Q: What does transition-state theory on rev-vdW-DF2//r²SCAN+rVV10 (no better than guessing on published processes) give for the initial uptake of MoO2Cl2 with no inhibitor on W(110) with one O per two surface atoms in threefold hollows (2×1) versus amorphous HfO₂ carrying 6.7 OH per square nanometre (precursor at 10 Pa) (remark: this method missed its lab check on sticking probabilities; first steps on ideal surfaces, not a film's selectivity; one patch of a glass that a learned potential made; this approach missed its lab check on selectivity)?
A: The decimal logarithm of the uptake-rate ratio O-covered W : HfO₂ at 250 °C is 0.0 and the decimal logarithm of the uptake-rate ratio O-covered W : HfO₂ at 400 °C is -0.7.

Task: estimate the transition-state theory on HSE06-D3(BJ)//r²SCAN+rVV10 result for the reaction O-H* + Hf(NMe2)4 → O-Hf(NMe2)3* + HNMe2 (Hf(NMe2)4 = tetrakis(dimethylamido)hafnium) at a full inhibitor layer of imidazole (bound by imidazole + OH* → C3H3N2* + H2O; 3.3 per nm²) on amorphous HfO₂ film surface with an areal OH density of 6.7/nm² (1.19 nm² cell, gas at 10 Pa) (remark: not checked against measurements; one patch of a glass that a learned potential made; with estimated vibrations).
Answer: log10 of the rate constant of the reverse reaction in s⁻¹ at 250 °C 12.1 and log10 of the reaction probability per surface collision at 250 °C 0.0

Task: estimate the transition-state theory on r²SCAN+rVV10 result for HfCl4 adsorbed on a full inhibitor layer of butanethiol (bound by BuSH → C4H9S* + ½ H2; 5.9 per nm²), less one molecule per cell, on Cu (100), bare (1.01 nm² cell, gas at 10 Pa) (remark: not checked against measurements; the adsorbed precursor has a lower state, perhaps behind a barrier; the reference layer relaxed to a lower form; with estimated vibrations).
Answer: log10 of the equilibrium fractional coverage by the intact molecule at 250 °C, ignoring reactions -9.2

Task: estimate the r²SCAN+rVV10 result for the reaction C5H13O2Si* + H* → C3H8 + C2H6O2Si* at a full inhibitor layer of trimethoxy(propyl)silane (bound by Si(nPr)(OMe)3 + H* → SiC5H13O2* + CH4O; 2.0 per nm²) on amorphous WO₃ with an OH density of 4.1 nm⁻², as a model of native W oxide (1.46 nm² cell) (remark: one patch of a glass that a learned potential made).
Answer: H–C separation at the saddle point for the bond that forms 1.23 Å, Si–C separation at the saddle point for the bond that breaks 2.04 Å, O–H separation at the saddle point for the bond that breaks 1.52 Å and lower limit on the imaginary-mode wavenumber at the TS 698 1/cm

Task: estimate the transition-state theory on r²SCAN+rVV10 result for the reaction O-H* + Ir(acac)3 → O-Ir(acac)2* + Hacac (Ir(acac)3 = tris(acetylacetonato)iridium) at a full inhibitor layer of (dimethylamino)trimethylsilane (bound by SiMe3(NMe2) + H* → SiC3H9* + C2H7N; 2.8 per nm²), less one molecule per cell, on amorphous SiO₂ film surface with an areal OH density of 4.1/nm² (1.45 nm² cell, gas at 10 Pa) (remark: not checked against measurements; one patch of a glass that a learned potential made; the slab has a lower form; with estimated vibrations).
Answer: log10 of the pre-exponential factor for product desorption in s⁻¹ at 250 °C 19.3 and log10(k_des/s⁻¹) of the gaseous product at 250 °C 10.3

Task: estimate the transition-state theory on rev-vdW-DF2//r²SCAN+rVV10 result for the reaction HfCp2Me2 → C12H15Hf* + H* (by C-H scission; HfCp2Me2 = bis(cyclopentadienyl)dimethylhafnium) at a full inhibitor layer of 3-hexyne (bound by hexyne → C6H9* + ½ H2; 3.2 per nm²) on bare Ru(0001) (1.57 nm² cell, gas at 10 Pa) (remark: not checked against measurements; the inhibitors move aside, over an unknown barrier; with estimated vibrations).
Answer: Arrhenius activation energy Ea with the adsorbed state as initial state, T = 250 °C 2.60 eV, log10 k_fwd (k_fwd in s⁻¹, adsorbed reactant) at 250 °C -14.5, log10 of the rate constant of the reverse reaction in s⁻¹ at 250 °C 3.5 and log10 of the reaction probability per surface collision at 250 °C -27.8

Q: What does transition-state theory on r²SCAN+rVV10 give for the reaction MoF5* + H2 → MoHF4* + HF on disordered RuO2 layer on Ru(0001), with 3.8 OH per nm² (a model of ruthenium's native oxide), carrying the product of O-H* + MoF6 → O-MoF5* + HF (1.57 nm² cell, gas at 10 Pa) (remark: not checked against measurements; one patch of a glass that a learned potential made; the precursor's own reaction is doubtful; the product isn't quite the equation's)?
A: The log10 of the rate constant of the reverse reaction in s⁻¹ at 250 °C is 12.9.

Q: What does transition-state theory on HSE06-D3(BJ)//r²SCAN+rVV10 give for trimethylindium adsorbed on a full inhibitor layer of (dimethylamino)trimethylsilane (bound by SiMe3(NMe2) + H* → SiC3H9* + C2H7N; 2.7 per nm²), less one molecule per cell, on amorphous Al₂O₃ film surface with an areal OH density of 7.2/nm² (1.11 nm² cell, gas at 10 Pa) (remark: not checked against measurements; one patch of a glass that a learned potential made; the slab has a lower form; with estimated vibrations)?
A: The log10 of the equilibrium fractional coverage by the intact molecule at 250 °C, ignoring reactions is -2.9.

Task: estimate the rev-vdW-DF2//r²SCAN+rVV10 result for the reaction C4H9O3P* + H* → C4H10 + O3P* at a full inhibitor layer of butylphosphonic acid (bound by BuPO3H2 → PC4H10O3* + H*; 2.8 per nm²) on wz-CoO(0001) with 5.7 bridging OH nm⁻², as a model of the native oxide on cobalt (1.40 nm² cell) (remark: r2SCAN+rVV10 missed its lab check on layers' densities and losses; other bonds change too; this method nearly closes the oxide's gap).
Answer: reaction barrier 2.81 eV

Q: What does transition-state theory on r²SCAN+rVV10 give for MoO2Cl2 adsorbed on a full inhibitor layer of bis(dimethylamino)dimethylsilane (bound by SiMe2(NMe2)2 → SiC4H12N* + C2H6N*; 1.3 per nm²) on bare C54-TiSi2(001) (1.57 nm² cell, gas at 10 Pa) (remark: not checked against measurements; the slab has a lower form; with estimated vibrations)?
A: The log10 of the equilibrium fractional coverage by the intact molecule at 400 °C, ignoring reactions is 0.0.

Task: estimate the optB88-vdW//r²SCAN+rVV10 result for the reaction O-H* + HfCl4 → O-HfCl3* + HCl on GaN(0001) with every outermost Ga atom capped, 75% by OH and 25% by H₂O (1.05 nm² cell) (remark: not checked against measurements; other bonds change too; the polar slab has an unscreened field; the slab has a lower form).
Answer: energy of the adsorbed products relative to the separated reactants -1.93 eV, overall energy change of reaction from isolated reactants to isolated products -1.57 eV and byproduct desorption energy, E_des 0.36 eV

Task: estimate the r²SCAN+rVV10 result for H2O adsorbed on a full inhibitor layer of ethanethiol (bound by EtSH → C2H5S* + ½ H2; 6.1 per nm²) on W (110), bare (1.48 nm² cell) (remark: this method missed its lab check on layers' densities and losses).
Answer: molecular adsorption energy (negative if bound) -0.12 eV

Q: What does transition-state theory on r²SCAN+rVV10 give for tricarbonyl(2,3-dimethylbutadiene)ruthenium adsorbed on pristine NiSi(010) in the Pnma setting, where b is the smallest lattice parameter (1.13 nm² cell, gas at 10 Pa) (remark: not checked against measurements; a lower, reacted state exists; includes a rearrangement of the surface; the slab has a lower form)?
A: The log10 of the equilibrium fractional coverage by the intact molecule at 250 °C, ignoring reactions is 0.0.

Task: estimate the transition-state theory on r²SCAN+rVV10 (no better than guessing on published processes) result for the initial uptake of tetrakis(ethylmethylamido)hafnium with no inhibitor on bare Cu(111) versus hydroxylated wurtzite ZnO(0001), with 5.6 bridging OH per nm² (precursor at 10 Pa) (remark: this method missed its lab check on sticking probabilities; first steps on ideal surfaces, not a film's selectivity; this approach missed its lab check on selectivity; uptake on Cu(111) may be too high; uptake on ZnO may be too high).
Answer: base-10 logarithm of the uptake rate on Cu(111) relative to ZnO at 150 °C 0.0, base-10 logarithm of the uptake rate on Cu(111) relative to ZnO at 250 °C 0.0 and base-10 logarithm of the uptake rate on Cu(111) relative to ZnO at 350 °C 0.0

Task: estimate the optB88-vdW//r²SCAN+rVV10 result for GaCl3 adsorbed on a full inhibitor layer of aniline (bound by aniline → C6H6N* + ½ H2; 4.5 per nm²), less one molecule per cell, on TiN(100) (clean surface) (1.78 nm² cell) (remark: not checked against measurements).
Answer: molecular adsorption energy (negative if bound) -1.75 eV

Q: What does transition-state theory on r²SCAN+rVV10 give for bis(cyclopentadienyl)ruthenium adsorbed on hydroxylated rutile SnO₂(110), with 4.7 terminal OH and 4.7 bridging OH per nm² (1.29 nm² cell) (remark: not checked against measurements; an electron probably moves on adsorption; sensitive to the slab's thickness)?
A: The Ea(molecular desorption, 250 °C) in the Arrhenius rate law is 0.59 eV, the log10 of the frequency factor for molecular desorption in s⁻¹ at 250 °C is 16.4, the base-10 logarithm of the rate constant for desorption of the intact molecule in s⁻¹ at 150 °C is 9.4, the base-10 logarithm of the rate constant for desorption of the intact molecule in s⁻¹ at 250 °C is 10.7, the base-10 logarithm of the rate constant for desorption of the intact molecule in s⁻¹ at 350 °C is 11.6 and the base-10 logarithm of the rate constant for desorption of the intact molecule in s⁻¹ at 450 °C is 12.2.